r2SCAN meta-GGA predicts that the (11-1) surface of MgOsO4 (space group P21/c) has a work function of 5.70 eV.